First-principles data

Neutral Ru(Si) in RuHf2Si2 (P4/mbm, no. 127) (vs. pure elements, 30 atoms/cell) was studied in r²SCAN, where its formation energy E_f equals 2.35 eV.

AgNa2P (Cmcm, no. 63) was studied in HSE, where its calculated largest energy gap near the Fermi level equals 1.279 eV and its calculated energy gap between occupied and unoccupied states equals 1.279 eV.

Ge(C) (site 1 of 6) in WNb2Si3C6 (P3m1, no. 156) (1 out of 24) was studied in r²SCAN+SOC, where its mean density of states in a window of roughly ±0.4 eV centred on E_F equals 0.258 states/eV per atom.

Pt(Fe) in L12 GaFe3 (16.7% Pt doping) was studied in LDA, where its mean density of states in a window of roughly ±0.4 eV centred on E_F equals 0.789 states/eV per atom, its spin polarisation in the vicinity of the Fermi level equals -46.65 %, its net magnetic moment of the simulation cell (spin only) equals 12.01 Bohr magnetons and its maximum atom-resolved spin moment equals 2.441 Bohr magnetons.

Within HSE, the UPTe (100) surface (I4/mmm, no. 139) (4.0 Å slab) is found to have a net magnetic moment μ of 0.82 Bohr magnetons per atom.

Within GGA-PBEsol, neutral Ta(Nb) (site 2 of 6) in Nb6Ta2AsP7 (Pm, no. 6) (vs. pure elements, 32 atoms/cell) is found to have a formation energy E_f of 0.17 eV.

Cr(Zn) (4-fold site) in Mo3Zn2O8 (P63mc, no. 186) (1 out of 4) was studied in LDA (remark: doubtful: the moment doesn't fit the electron count, so bands are partly filled on this k-mesh), where its net magnetic moment of the simulation cell (spin only) equals 3.522 Bohr magnetons and its maximum atom-resolved spin moment equals 2.679 Bohr magnetons.

A neutral Ga interstitial in La2Pd3Ga4Sn (P-4m2) (30-atom cell) was studied in HSE, where its mean density of states in a window of roughly ±0.4 eV centred on E_F equals 0.356 states/eV per atom.

A film with its surfaces parallel to the (100) planes of Ni2Co3Fe2 (around 8 Å in thickness, indices relative to the ordered structure's axes, outermost Fe exchanged for Cu) was studied in N12, where its calculated bandgap energy equals 0.00 eV.

Li(Cu) in CuY2Ca (P4/mmm, no. 123) (1 out of 8) was studied in GGA-PBEsol, where its mean density of states in a window of roughly ±0.4 eV centred on E_F equals 1.275 states/eV per atom.

Ni4HfMg3 (P4/mmm, no. 123) was studied in r²SCAN, where its mean density of states in a window of roughly ±0.4 eV centred on E_F equals 0.576 states/eV per atom.

WTaSSe3 (Cm, no. 8) was studied in r²SCAN+D3(BJ), where its mean density of states in a window of roughly ±0.4 eV centred on E_F equals 0.321 states/eV per atom.

ordered Hf0.5Zr0.5Se2 (P2/m, no. 10) was studied in PET-MAD-S 1.6+D3(BJ) (machine-learned potential), where its incompressibility equals 34 GPa.

Within vdW-DF2, the GeSiC (110) surface (I41md, no. 109) (14.2 Å slab) is found to have a CBM depth below vacuum of 5.16 eV.

Within WC, VLiF4 (Cmmm, no. 65) is found to have a min. optical phonon freq. at Γ (imag. as negative) of 90.29 cm-1.

Within BEEF-vdW, the Ni6Sc2Si (001) surface (C2/m, no. 12) (10.7 Å slab) (remark: doubtful: it includes the strain energy of another functional's geometry) is found to have a γ_surf of 1.53 J/m^2.

The (0001) surface of V3Se4 (P63/m) (5.0 Å film) was studied in GGA-PBEsol, where its γ_surf equals 0.94 J/m^2.

the ZnAg2La (11-20) surface (R-3m, no. 166) (11.4 Å slab) was studied in optB88-vdW, where its E_vac − E_F equals 3.82 eV.

Ag3TeSe4 (Pmn21, no. 31) was studied in GGA-PBEsol, where its cell volume per atom equals 26.9 Å³ per atom.

Sn(In) (next to 1 As and 5 Sb) in In7As3Sb4 (C2/m, no. 12) (1 out of 21) was studied in rev-vdW-DF2 (remark: doubtful: it includes the strain energy of another functional's geometry), where its substitution energy E_sub equals 0.03 eV.

Ti6CN2O3 (C2/m, no. 12) was studied in GGA-PBEsol, where its cell volume per atom equals 9.6 Å³ per atom.

Neutral F(i) in Cu2SrB2O6 (I4/mcm, no. 140) (vs. pure elements, 44 atoms/cell) was studied in r²SCAN+D3(BJ)-ATM (remark: not the ground state; doubtful: it includes the strain energy of another functional's geometry), where its formation energy E_f equals -1.92 eV.

Within GGA-PBEsol, NbP (P21/m) is found to have a cell volume per atom of 14.9 Å³ per atom.

NbKO3 (R-3, no. 148) was studied in SevenNet-0 (machine-learned potential), where its elastic tensor component C44 equals 19.69 GPa, its Poisson's ratio (Voigt–Reuss–Hill average) equals 0.312, its longitudinal wave speed c_L in a polycrystal equals 5.210 km/s, its aggregate shear-wave velocity V_S equals 2.723 km/s and its Debye temperature from elastic constants equals 360.8 K.

RuYO3 (Pnma, no. 62) was studied in PBEsol+DMFT, where its largest long-lived d-shell local moment in the paramagnetic state equals 0.810 Bohr magnetons, its largest instantaneous d-electron local moment equals 1.415 Bohr magnetons and its effective mass enhancement equals 3.297.

Within TASK, neutral V(Al) (site 2 of 4) in ordered Ga0.125Al0.875N (Fmm2, no. 42) (calculated in a cell of 48 atoms) (remark: doubtful: the moment doesn't fit the electron count, so bands are partly filled on this k-mesh) is found to have a net magnetic moment of the simulation cell (spin only) of 2.778 Bohr magnetons and a maximum atom-resolved spin moment of 0.380 Bohr magnetons.

InPd3Mg4 (P4/mmm, no. 123) was studied in HSE, where its mean density of states in a window of roughly ±0.4 eV centred on E_F equals 0.296 states/eV per atom.

Within HSE, the Pt3Mg5 (101) surface (I4/mcm, no. 140) (4.7 Å slab) is found to have an E_vac − E_F of 3.68 eV.

Within GGA-PBEsol, a neutral Ga vacancy in Mg3Pt2PdGa3 (P31m) (27-atom cell) is found to have a mean density of states in a window of roughly ±0.4 eV centred on E_F of 0.343 states/eV per atom.

the PdMn2Hf3 (110) surface (P4/mmm, no. 123) (4.5 Å slab) was studied in HSE, where its net magnetic moment μ equals 0.78 Bohr magnetons per atom.

Within vdW-DF2, neutral O(i) in Zn2Ni6C (P4/mmm, no. 123) (calculated in a cell of 36 atoms) (remark: doubtful: the average over energy may be far from the value at the Fermi level itself, and can even change the other way) is found to have a mean density of states in a window of roughly ±0.4 eV centred on E_F of 0.571 states/eV per atom.

Neutral V(P) (next to 1 Ga and 3 In) in GaIn3P3As (Amm2, no. 38) (calculated in a cell of 32 atoms) was studied in r²SCAN+D3(BJ) (remark: doubtful), where its net magnetic moment of the simulation cell (spin only) equals 0.333 Bohr magnetons and its maximum atom-resolved spin moment equals 0.038 Bohr magnetons.